DFT results

At the transition-state theory on rev-vdW-DF2//r2SCAN+rVV10 level, the reaction Si(nPr)(OMe)3 → Si(nPr)(OMe)2* + OMe* (opening one of the surface's Si-Si bonds; Si(nPr)(OMe)3 = trimethoxy(propyl)silane) on Si(100)-(2×1), with one H on each dimer atom (1.18 nm² cell, gas at 10 Pa) (remark: this method missed its lab check on sticking probabilities; with estimated vibrations) shows a decadic logarithm of the rate coefficient in s⁻¹ for reaction out of the adsorbed state at 250 °C of -6.4. At the HSE06 level, Ge dangling bond back-bonded to two Ge and one O near the Al$_2$O$_3$/Ge(001) interface (depth 0.8 Å in the Ge, upper (001) face against Al$_2$O$_3$, interface 1) (remark: one site in one model) shows a M$_{tot}$ (spin) for charge state -1 of 0.00 Bohr magnetons, a nearest-neighbor distance of the Ge atom, to O, charge state -1 of 2.01 Å and a partial charge of the germanium atom from intrinsic atomic orbitals, charge state -1 of 0.19 e. According to r2SCAN+rVV10, the reaction GeH4(g) + Cl* → GeH3* + HCl(g) (exchange with a surface group; the two bonds swap partners) at a surface Ge atom next to Ge on (2×1) phase of Cl-covered Si(001) (A = 2.36 nm² per surface cell) (remark: not checked against measurements; includes a rearrangement after desorption) has an energetic span of the reaction path, desorption included (largest rise from any state to a later one) of 1.50 eV. At the RPBE//rev-vdW-DF2 level, surface-bound SiH on the (111) facet of platinum (in-plane cell area 1.29 nm²) shows a ΔE$_f$ per adsorbate at 0.8 nm^-2 vs. SiH$_4$(g) and H$_2$(g), mean of -1.80 eV, a ΔE$_f$ per adsorbate at 2.3 nm^-2 vs. SiH$_4$(g) and H$_2$(g), mean of -1.73 eV, a ΔE$_f$ per adsorbate at 4.7 nm^-2 vs. SiH$_4$(g) and H$_2$(g), mean of -1.73 eV and a ΔE$_f$ per adsorbate at 5.4 nm^-2 vs. SiH$_4$(g) and H$_2$(g), mean of -1.65 eV. At the PBEsol ΔSCF on r2SCAN geometries level, a defect pair of a substitutional C impurity at the Si site and a substitutional Mg impurity at the Si site in β-Si$_3$N$_4$ (P6$_3$/m, hexagonal) (charge 0, atom: C with 3 N at 1.32 to 1.42 Å, part of the defect) (remark: such values missed their lab check) shows a C 1s core-level binding energy shift relative to substitutional C on the Si site in charge state 0 of -1.13 eV. According to r2SCAN, an O atom (neighbours In at 2.10 Å (which has 4 O), In at 2.12 Å (4 O), In at 2.27 Å (6 O), In at 2.36 Å (6 O); 2.73 Å from the defect) at an O vacancy (charge +1; the missing O was bonded to 4 In; nearest metals In at 1.8 Å, In at 2.1 Å, In at 2.2 Å, In at 2.6 Å and In at 3.6 Å) in a-In–Ga–Zn–O with cation ratio In:Ga:Zn = 4:1:1 (remark: not checked against measurements; a learned potential made the glass; this form is never the stable one in HSE06) has a contact hyperfine parameter for O-17 of -58.4 MHz, a smallest-magnitude ¹⁷O A-tensor principal component of -46.0 MHz, an oxygen-17 principal hyperfine parameter A of intermediate magnitude of -46.3 MHz and an oxygen-17 principal hyperfine parameter A of largest magnitude of -82.8 MHz. According to scalar-relativistic r2SCAN, the isolated neutral Ge–Sb diatomic system (energetically lowest electronic state obtained) has an energy spacing of the two most stable electronic configurations identified at an interatomic distance of 0.3 Å of 0.93 eV, an energy spacing of the two most stable electronic configurations identified at an interatomic distance of 0.5 Å of 0.15 eV, an energy spacing of the two most stable electronic configurations identified at an interatomic distance of 0.6 Å of 0.12 eV, an energy spacing of the two most stable electronic configurations identified at an interatomic distance of 0.7 Å of 0.90 eV, an energy spacing of the two most stable electronic configurations identified at an interatomic distance of 2 Å of 0.82 eV and an energy spacing of the two most stable electronic configurations identified at an interatomic distance of 2.2 Å of 0.19 eV. According to ωB97M(2) with measured sublimation enthalpies, the reaction RuH2(PF3)4(g) + 4 O3(g) → Ru(s) + 4 POF3(g) + H2(g) + 4 O2(g) (remark: the same calculation in ωB97M-V missed its lab check) has an enthalpy of reaction at 298 K of -16.68 eV. According to ωB97X-D3(BJ), gaseous RhOCl2⁺ (triplet, cation of: dichlorooxorhodium) (remark: a ground state's spin is unsure) has a zero-point vibrational energy of 0.149 eV. At the binary-encounter-Bethe (BEB) theory on Hartree-Fock orbitals with an ωB97M-V threshold level, gaseous VCl3(NHMe) (name: trichloro(methylamido)vanadium) (remark: not checked against measurements; its ionization threshold is unsure; Hartree-Fock's electronic state may differ from DFT's) shows a maximum total electron-impact ionization cross section of 16.8 Å² and an electron kinetic energy at the ionisation cross-section peak (E$_{peak}$) of 75 eV. At the HSE06 on r2SCAN geometries level, amorphous La$_2$O$_3$ with one added Al atom (electron chemical potential at midgap) (remark: not checked against measurements; a learned potential made the glass) shows an energetically favoured charge state of 3 e. At the r2SCAN + Landauer transport level, Cu at the Σ3 (110) twist grain boundary in bcc Mo (substituting for Mo, 2.37 solute atoms per nm²) (remark: this method missed its lab check on pure metals' clean boundaries; may not be converged) shows an increase in resistance-area product over the clean boundary of 0.119 fΩ m², a resistance-area product of 0.879 fΩ m², an average reflection probability R of 50.4 % and a G/A (Landauer) of 0.5734 ×10¹⁵ S/m². According to rev-vdW-DF2, solid Ta(C19H33N3)(NMe2)3 (C19H33N3 has SMILES C1CCC(N=C([N-]C2CCCCC2)[N-]C2CCCCC2)CC1) (molecular crystal, space group P-1, 2 formula units per primitive cell) has a ρ$_{calc}$ of 1.493 g/cc. According to PBEsol + non-self-consistent spin-orbit coupling on rescaled r2SCAN geometries, a free-standing 3.05 nm thick (110) film of Ag (Fm$\bar{3}$m, cubic) (number of atomic layers N = 21) has a density of states at the Fermi level of 0.289 states/(eV atom). At the RPBE + Boltzmann transport level, B19 MoIr (remark: the same calculation in r2SCAN missed its lab check; the phonons aren't converged) shows an electrical resistivity due to phonon scattering at 673 K, current along a of 26.7 micro-ohm cm, a ρ$_{ph}$ along the b axis at 673 K of 27.4 micro-ohm cm, a ρ$_c$(673 K), phonon-limited of 28.4 micro-ohm cm and a phonon-limited electrical resistivity at 673 K, averaged over directions of 27.5 micro-ohm cm. At the harmonic transition-state theory on rev-vdW-DF2 level, the reaction of adsorbed Al(N(CH$_3$)$_2$)3 with adsorbed IrF$_6$ to give adsorbed Al(N(CH$_3$)$_2$)3F and IrF$_5$ on the Al/Ir-terminated (110) surface of IrAl (remark: this method missed its lab check on barriers; only an estimate, as no saddle converged) shows a common logarithm of the rate constant of the back reaction in s⁻¹ per site, at 300 °C and unit coverages of -7.4. According to r2SCAN-D4//PBE0-D3(BJ), the gas-phase reaction SeH(SiH3) → Se + SiH4 (remark: not checked against measurements) has a ΔH(298 K) of reaction of 257.8 kJ mol⁻¹. According to r2SCAN+rVV10, one NO molecule in SiO$_2$ glass (at the bottleneck of one simulation cell, within a ring of 7 Si and 7 O, centered 2.22 Å from the nearest atom of the unperturbed glass, shortest contact N···O 2.51 Å) (remark: a learned potential made the glass; the search can miss sites where the gas takes an electron or reacts) has a jump distance of 4.9 Å, a Δr$_{max}$ of the glass atoms (initial to final state of the jump) of 0.1 Å, a ΔE‡ for that one hop from the shallower to the deeper site (coarser settings) of 0.56 eV and a hopping barrier for that one jump from its deeper minimum, using coarser settings of 0.81 eV. At the ωB97X-D3(BJ) level, gaseous NHF2⁺ (doublet, cation of: difluoroamine) shows a zero-point vibrational energy of 0.533 eV. According to HSE06 on r2SCAN geometries, the inclusion of four cubically stacked layers on (0001) in CdSe (P6$_3$mc, hexagonal) (both boundaries taken together) has an electron potential energy discontinuity at the fault, positive if higher on the cation-face side of -0.113 eV. According to PBEsol on rescaled r2SCAN geometries, the Ti-O pair (Ti on Al's site and interstitial O) in CuAl$_2$ (I4/mcm, tetragonal) (θ phase structure, 96-site supercell, 3.68 Å apart, sharing 1 host neighbour, O beside 4 Al) (remark: not checked against measurements; the interaction reaches far, so further shells and periodic images may matter) has a binding energy E$_b$ (positive values indicate an attractive interaction) of 0.044 eV. At the r2SCAN level, wz-Ga$_{0.75}$Sc$_{0.25}$N with a cation-site Gd concentration of 16.7% (zero stress, one Ga$_{28}$Sc$_{12}$Gd$_8$N$_{48}$ SQS supercell, best unconstrained minimum-energy path found for switching 48 f.u.) (remark: not checked against measurements) shows a ferroelectric switching barrier of 56.8 meV per formula unit. At the r2SCAN level, Hf3Cu4Si4 (Immm) (r2SCAN structure, axes a < b < c) shows a Sharvin conductance per unit area through the (001) plane of 0.399 ×10¹⁵ S/m², a Sharvin conductance per unit area through the (100) plane of 0.376 ×10¹⁵ S/m², a Sharvin conductance per unit area through the (010) plane of 0.511 ×10¹⁵ S/m², a Sharvin conductance per unit area through the (110) plane of 0.415 ×10¹⁵ S/m², a Sharvin conductance per unit area through the (101) plane of 0.373 ×10¹⁵ S/m² and a Sharvin conductance per unit area through the (011) plane of 0.489 ×10¹⁵ S/m². According to r2SCAN on r2SCAN+rVV10 geometries, an m-HfO$_2$ (001) slab in vacuum (P21/c, 2 cation layers) (H$_2$O uptake: 2 per 26 Å² per face) (remark: the same calculation in r2SCAN+rVV10 missed its lab check) has a specific surface energy (mean of both faces, relative to the crystal and free H2O at 0 K) of -0.08 J m⁻² and a ΔE per adsorbed H$_2$O with respect to the clean film (negative when adsorption is favored) of -1.722 eV. According to r2SCAN on r2SCAN+rVV10 geometries, intact adsorbed Si2Cl6 on clean (111) surface of rhodium (surface coverage 1.01 nm⁻²) (remark: at best metastable, as a reacted form is lower) has a work function Φ of the adsorbate/substrate system of 4.51 eV. According to DD-PBE0 + transition-state theory with r2SCAN prefactors, interstitial hydrogen in amorphous indium gallium oxide (In:Ga = 3:1) (structure 3, 180 atoms per cell) (remark: a learned potential made the glass; the activation energy is too high, to judge by measurements) has an E$_a$(D) of the defect (q = +1, 100–400 °C) of 1.19 eV and a log10 of the diffusion prefactor in cm²/s (charge +1, 100 to 400 °C) of -1.3. According to r2SCAN, an In atom (neighbours O at 2.03, 2.10, 2.12, 2.15 and 2.21 Å; nearest metal Ga at 2.91 Å; 3.0 Å from the defect) at an O vacancy (charge +1; the missing O was bonded to 3 In and 1 Ga; nearest metals Ga at 2.2 Å, In at 2.3 Å, In at 2.4 Å, In at 2.8 Å and In at 3.0 Å) in underdense amorphous InGaZnO$_4$ of density 5.53 g/cm³ (remark: a learned potential made the glass; this form is never the stable one in HSE06) has a s contribution to the local spin moment in the PAW sphere of -0.001 electrons, an atomic p spin population (PAW sphere) of -0.001 electrons and a local d spin magnetization in the PAW sphere of 0.000 electrons. According to LAK ΔSCF on r2SCAN geometries, a Zn atom (neighbours O at 1.91, 1.98, 1.98 and 2.34 Å; nearest metal Zn at 3.05 Å) in amorphous In-Ga-Zn oxide (In:Ga:Zn = 5:1:6) (defect-free, quenched sample 2) (remark: not checked against measurements; a learned potential made the glass) has a ΔBE(Zn 2p) relative to the Zn mean in the defect-free film of 0.37 eV. According to ωB97M-V//ωB97X-D3(BJ), non-resonant production of the Al⁺/H⁻ ion pair by electron impact on gaseous AlH (remark: not checked against measurements) has a minimum energy thermochemically required for the reaction at 0 K of 8.01 eV. According to HSE06-D3(BJ)//r2SCAN+rVV10, the reaction O-H* + Si(OEt)4 → O-Si(OEt)3* + EtOH (first ligand exchange) on hydroxylated alpha-Al$_2$O$_3$ (0001) surface with 15.3 bridging OH groups per square nanometre (A = 1.37 nm² per surface cell) (remark: r2SCAN+rVV10 missed its lab check on barriers; a lower path may exist; the saddle covers only part of the step) has a surface reaction barrier from the adsorbed reactant, E$_{act}$ of 0.94 eV, an apparent barrier referenced to separated reactants of -0.23 eV, a ΔE‡_rev (adsorbed products) of 1.45 eV and an energetic span of the reaction path, desorption included (largest rise from any state to a later one) of 0.94 eV. At the r2SCAN with semicore states level, an In atom (bonded to 5 O at 2.08 to 2.33 Å) in amorphous In-Ga-Zn oxide (In:Ga:Zn = 10:1:1) (defect-free, quenched sample 1) (remark: such values missed their lab check, which had only other elements; a learned potential made the glass) shows a ¹¹⁵In quadrupolar coupling constant C_Q of 401 MHz. According to PBEsol on r2SCAN geometries, the coherent twin boundary on (111) in InAs (F$\bar{4}$3m, cubic) (rotation twin, 3% tensile strain normal to the plane, including the work done against that constant stress) has an electron potential energy discontinuity at the fault, positive if higher on the cation-face side of 0.005 eV.